Ba2LaCl7 (barium lanthanum chloride) (space group C2/c, #15)
functional: r²SCAN+rVV10
volume per atom: 27.2 Å³/atom

As8O13 (space group R3m, #160)
functional: DFT (r2SCAN)
volume per atom: 16.9 Å³/atom

lead hafnate (PbHfO3) (space group Amm2, #38)
functional: DFT (LDA)
crystallographic density D_x: 10.43 g/cc

CaCuI3 (calcium copper iodide) (space group C2/m, #12)
functional: r²SCAN+rVV10
formation enthalpy: -1.12 eV per atom